Formula  Symmetry  System  Method  Remark  Result
monoclinic O2Zr  No. 14  substitutional Ta on the Zr site, charge +1, atom: Zr with 7 O at 2.05 to 2.25 Å, 3.9 Å from the defect  HSE06 ΔSCF on r2SCAN geometries  such values missed their lab check, which had only other elements  Zr 3d core-level binding energy shift from the defect-free crystal 0.26 eV
amorphous SiO2 with an orthorhombic Hf0.5Zr0.5O2(100) overlayer  -  Zr atom (bonded to 7 O at 2.09 to 2.32 Å; 3.8 Å from the defect's centre; 3.6 Å into the orthorhombic Hf0.5Zr0.5O2 from the interface) at interstitial H (charge +1; 2.2 Å into the orthorhombic Hf0.5Zr0.5O2 from the interface) in a stack  r2SCAN ΔSCF on HSE06 geometries  atoms' shifts narrowly missed their lab check; one small model of the interface; the alloy is an ordered stand-in  Zr 3d CLS vs. the same atom with the defect absent 0.25 eV
HfO4Zr  No. 7  Zr monovacancy, polar orthorhombic phase, Hf and Zr in alternate (001) planes, charge -2, atom: Zr with 6 O at 2.00 to 2.27 Å, 3.8 Å from the defect  HSE06 ΔSCF on r2SCAN geometries  such values missed their lab check, which had only other elements  Zr 3d core-level binding energy shift from the defect-free crystal -0.18 eV
amorphous ZrO2 film on amorphous SiO2  -  Zr atom (bonded to 5 O at 1.98 to 2.16 Å; 0.9 Å into the amorphous ZrO2 from the interface) in a stack  HSE06 ΔSCF  atoms' shifts narrowly missed their lab check; one small model of the interface  ΔBE(Zr 3d) vs. the amorphous ZrO2 interior mean 0.25 eV
amorphous ZrO2 film on amorphous Al2O3  -  Zr atom (bonded to 6 O at 2.01 to 2.45 Å; 2.2 Å from the defect's centre; 2.8 Å into the amorphous ZrO2 from the interface) at an O vacancy (charge 0; 1.7 Å into the amorphous ZrO2 from the interface) in a stack  HSE06 ΔSCF  atoms' shifts narrowly missed their lab check; one small model of the interface  Zr 3d CLS vs. the same atom with the defect absent -0.66 eV